compound  space group  system  theory  remark  indium-115 isotropic HFC constant [MHz]  ¹¹⁵In dipolar hyperfine coupling T (A∥ = A<sub>iso</sub> + 2T) [MHz]
bixbyite indium oxide  Ia-3, #206  carbon-gallium pair (C<sub>O</sub>–Ga<sub>In</sub>), charge +3, spin 1/2, on the In site with 6 O at a mean 2.19 Å, about C1 symmetry, nucleus: In with 5 O at 2.06 to 2.17 Å, 3.53 Å from the atom with the most spin  r2SCAN on HSE06 geometries  probably depends on the cell's size; the isotropic part lacks core polarization  538  5.19
indium phosphide  -  nitrogen-hydrogen pair (N<sub>P</sub>–H<sub>i</sub>), charge 0, spin 1/2, about C3v symmetry, nucleus: In with 4 P at 2.55 to 2.56 Å, 4.07 Å from the atom with the most spin, mean of 3 alike  DD-PBE0 on HSE06 geometries  the isotropic part lacks core polarization  168  6.52